r2SCAN+U predicts that Cu4NiO5 in C2/c has a net magnetization of 0.00 Bohr magnetons per atom.
r²SCAN predicts that Ni3Ga2Ge in Pmma has a net magnetization of 0.00 Bohr magnetons per atom.
r²SCAN predicts that CoScTe in F-43m has a net magnetization of 0.00 Bohr magnetons per atom.
r²SCAN gives RbOsO4 in I41/a a net magnetization of 0.00 Bohr magnetons per atom.
r2SCANh gives Sr3Nb2O8 in R-3m a net magnetization of 0.00 Bohr magnetons per atom.
r2SCAN+U predicts that MnFeF5 in Immm has a net magnetization of 0.00 Bohr magnetons per atom.
r²SCAN predicts that Li8LuScTi4Te13 in P3m1 (remark: the magnetic order is undecided) has a net magnetization of 0.08 Bohr magnetons per atom.
r²SCAN predicts that Cu2TaO4 in I41/amd has a net magnetization of 0.14 Bohr magnetons per atom.
r2SCAN+U predicts that Ni2O(SeO4) in I41/amd has a net magnetization of 0.00 Bohr magnetons per atom.
r²SCAN predicts that CaHf5Pd in P21/m (remark: the magnetic order is undecided) has a net magnetization of 0.03 Bohr magnetons per atom.
r²SCAN gives SrZr2VN5 in P21/c a net magnetization of 0.00 Bohr magnetons per atom.
r2SCAN+rVV10 gives ZrVTe4 in P2/m a net magnetization of 0.00 Bohr magnetons per atom.
r²SCAN gives yttrium dioxymonocyanamide in P-3m1 a net magnetization of 0.00 Bohr magnetons per atom.
As measured, Fe3Al (Fm-3m) has a saturation moment per atom of 1.3 μB. r²SCAN predicts that triiron aluminide in Pm-3m has a net magnetization of 1.89 Bohr magnetons per atom.
r²SCAN gives germanium(IV) nitride in Cmcm a net magnetization of 0.00 Bohr magnetons per atom.
r2SCAN+rVV10 predicts that Cu2AgP2 in P21/c has a net magnetization of 0.00 Bohr magnetons per atom.
r²SCAN predicts that NpN2 in Fm-3m has a net magnetization of 0.33 Bohr magnetons per atom.
r²SCAN predicts that ScMoO2 in P-3 has a net magnetization of 0.00 Bohr magnetons per atom.
r2SCAN+U+rVV10 gives BiNi3O6 in R-3m a net magnetization of 0.00 Bohr magnetons per atom.
HSE gives FeInO3 in R3m a net magnetization of 0.00 Bohr magnetons per atom.
r2SCAN+rVV10 gives Ca6As2S3 in C2/m a net magnetization of 0.00 Bohr magnetons per atom.
r2SCAN+U predicts that Li3Fe2O5 in Cc has a net magnetization of 0.00 Bohr magnetons per atom.
GGA-PBEsol gives Lu2Fe3Ru in P63/mmc a net magnetization of 0.00 Bohr magnetons per atom.
r2SCAN+rVV10 gives chromous chloride in Cmc21 a net magnetization of 0.00 Bohr magnetons per atom.